- Pt2AgB (platinum silver boride) (#160), (11-20) face, d_slab = 9.1 Å: HISS (remark: doubtful: it includes the strain energy of another functional's geometry) surface energy 1.4 J/m²